LDA gives ordered Zn0.75Hg0.25S0.75Se0.25 [Amm2] (remark: doubtful: it includes the strain energy of another functional's geometry) a formation enthalpy of -0.66 eV atom⁻¹.